With CCSD(T)//ωB97X-D3(BJ), we obtain for the gas-phase dissociative ionization e⁻ + 1-C4H8 → CH2CHCH2CH2 + H⁺ + 2 e⁻ (parent molecule: 1-butene) a minimum energy thermochemically required for the reaction at 0 K of 17.89 eV.

Calculations on the gas-phase silylation TS for TiF₄ + SiHCl₃ → Ti(SiCl₃)F₃ + HF (singlet path) with ωB97X-D3(BJ) yield a breaking Ti–F bond length of 2.03 Å, a Mayer bond index of the breaking Ti···F bond of 0.45, a breaking H–Si bond length of 1.88 Å, a Mayer bond index of the breaking H···Si bond of 0.25, a forming Ti–Si bond length of 2.77 Å and a Mayer bond order (MBO) of the Ti–Si bond being formed of 0.64.

Calculations on BCl₃ on the bare tantalum (110) surface (coverage 0.81 per nm², intact) with r2SCAN+rVV10 (remark: at best metastable, as a reacted form is lower in r2SCAN+rVV10) yield a shortest interfacial B-Ta bond, adsorbate B to substrate Ta of 2.43 Å, a shortest interfacial Cl-Ta bond, adsorbate Cl to substrate Ta of 2.53 Å and a largest B-Cl bond length change upon adsorption of 0.161 Å.

Calculations on the reaction B-O + H2O → B-OH + H-O of one molecule with one B-O bond in B-doped silica glass with B/Si = 4/15 (simulated as Si₃₀B₈O₇₂) (at one 1.36 Å bond picked as typical, with the attacked B bonded to 3 O, and the leaving O to 1 B and 1 Si at an angle of 150° to the bond) with transition-state theory on r2SCAN+rVV10 (remark: not checked against measurements; the glass is a bond-switching model; no tunnelling or back reaction) yield a log₁₀ A (pre-exponential factor A in s⁻¹, with zero-point correction, 900 °C) of 13.4.

Calculations on gaseous ScH2(NH2) (name: amidodihydridoscandium) with B2GP-PLYP-D3(BJ)//ωB97X-D3(BJ) (remark: not checked against measurements) yield a vertical IE of 9.47 eV, an IE_ad (rearranged cation structure) of 6.96 eV, a vertical EA of 0.21 eV, an adiabatic electron affinity (EA_a) of 0.48 eV and a VDE (anion) of 0.64 eV.

With RPBE + harmonic transition-state theory on rescaled r2SCAN geometries and vibrations, we obtain for Cᵢ migration in hexagonal ruthenium (space group P6₃/mmc) (in the fastest direction, along [001]) (remark: the same calculation in r2SCAN missed its lab check on diffusivities) a log10 of the diffusion coefficient in m²/s at 100 °C of -25.4, a log10 of the diffusion coefficient in m²/s at 400 °C of -16.8, a log10 of the diffusion coefficient in m²/s at 800 °C of -12.8, an effective activation energy of diffusivity, −k_B d(ln D)/d(1/T), at 400 °C of 1.43 eV and a log₁₀ of the diffusivity prefactor in m²/s at 400 °C of -6.1.

Calculations on NH₂ adsorbed on hydroxylated wurtzite ZnO(101̄0), with 3.0 terminal OH, 3.0 bridging OH and 3.0 H₂O per nm² (coverage 0.75 per nm², intact) with r2SCAN+rVV10 yield a surface preparation energy (distortion to the adsorption geometry) of 0.34 eV, a deformation energy of the adsorbate of 0.02 eV, an interaction energy of the strained adsorbate and surface in the distortion/interaction analysis of -0.89 eV, a nonlocal vdW term of the adsorption energy of -0.15 eV, a zero-point vibrational energy difference upon adsorption of 0.14 eV and a largest harmonic wavenumber of the adsorbed species of 3505 1/cm.

Calculations on Pd on Hf's site in monoclinic HfO2 (space group P21/c) (in its lowest form at each charge) with DFT-HSE06 (remark: not checked against measurements) yield a trap level E_t − E_v (−1/−2) of 2.45 eV, a pressure coefficient of ε(-1/-2) − E_V of 16 meV/GPa and a ∂(E_CBM − ε(-1/-2))/∂P of -15 meV/GPa.

With rev-vdW-DF2, we obtain for atomic fluorine overlayer on the rhodium (111) surface (1.01 nm² cell) an average formation energy per adsorbate at a coverage of 1.0 nm⁻², relative to gas-phase F₂ of -2.59 eV, an average formation energy per adsorbate at a coverage of 4.0 nm⁻², relative to gas-phase F₂ of -2.59 eV, an average formation energy per adsorbate at a coverage of 6.0 nm⁻², relative to gas-phase F₂ of -2.55 eV, an average formation energy per adsorbate at a coverage of 7.9 nm⁻², relative to gas-phase F₂ of -2.50 eV, an average formation energy per adsorbate at a coverage of 9.9 nm⁻², relative to gas-phase F₂ of -2.40 eV and an average formation energy per adsorbate at a coverage of 11.9 nm⁻², relative to gas-phase F₂ of -2.32 eV.

Calculations on transition state 1 in the aqueous-phase Si–N scission of the SiCN model cluster Si(OH)₃-NHSi(CH₃)₃ by H₃PO₄ (3 further explicit waters, etchant at 1 mol/L, associative path; at this point: Si-O forms) with B3LYP-D4/C-PCM yield a Si–N(leaving group) distance of 1.860 Å, an absolute value of the imaginary frequency of 130 1/cm, a forming Si–O bond distance of 2.368 Å and a ∠(forming bond, bond to LG) of 175 deg.

With r2SCAN + a Boltzmann size-effect model, we obtain for CrB-type CaSi (space group Cmcm) ((110) top surface, current in that plane and perpendicular to [001], single crystal with fully diffuse surfaces) (remark: not checked against measurements; its bulk resistivity comes from a calculation that missed its lab check) a resistivity of a 5 nm wide square wire at 295 K of 187 μΩ cm, a resistivity of a 10 nm wide square wire at 295 K of 123 μΩ cm and a resistivity of a 20 nm wide square wire at 295 K of 91.2 μΩ cm.

With DFT-r2SCAN, we obtain for the vacancy-N pair (V_In–N_O) in bixbyite indium(III) oxide (charge +2, on the In site with 6 O at 2.13 to 2.23 Å, atom: N with 2 O at 1.26 to 1.27 Å, part of the defect) a ground-state partial charge on nitrogen from Bader analysis of 0.63 e.

Calculations on vacancy-compensated Mg-doped Hf₀.₅Zr₀.₅O₂ in the antipolar Pbca structure, 3.12% Mg on cation sites, 1.56% V_O on O sites (stress-free, one quasi-random Zr16Hf15MgO63 cell) with DFT-r2SCAN (remark: not checked against measurements) yield a shortest pseudocubic lattice parameter of 5.025 Å, an intermediate edge length of the pseudocubic cell of 5.092 Å and a longest pseudocubic axis of 5.243 Å.

Calculations on an ordered monolayer of the thiol C12H10S (R-SH → RS* + ½ H2, R = biphenyl-4-yl) on bare Cu(111) (4.55 molecules per nm², 2 per cell) with optB88-vdW on rev-vdW-DF2 geometries (remark: this kind of calculation missed its lab check; without the metal adatoms that real thiolates bind; such changes were mostly too negative; noisy by about 0.05 eV) yield a ΔWF upon coating of -1.31 eV.

With r2SCAN-D4//PBE0-D3(BJ), we obtain for gaseous NiCl2(tmeda) (tmeda: tetramethylethylenediamine) a ΔE(BS singlet − triplet) of 56.3 kJ/mol.

Calculations on an O atom (bonded to 1 H at 0.98 Å and 2 Si at 1.76 Å; 4.2 Å from the defect's centre; 4.3 Å into the amorphous SiO2 from the interface at the Si face (0001) of 4H-SiC) at an O vacancy (charge +2; 3.8 Å into the amorphous SiO2 from the interface at the C face (000-1) of 4H-SiC) in a stack of SiO2 on the polar faces of 4H-SiC with DFT-HSE06 (remark: one small model of the interface; atoms move off their sites) yield an O IAO charge (ground state) of -0.76 e.